First-principles data

ZnAl2 (I4/mmm), at 4 GPa by PBEsol => a-axis length 2.758 Å, c-axis lattice parameter 11.77 Å, density ρ 4.427 g/cm³, mean nearest-neighbour (NN) spacing 2.732 Å, mean bond length between the Zn site and its 12 nearest neighbours 2.741 Å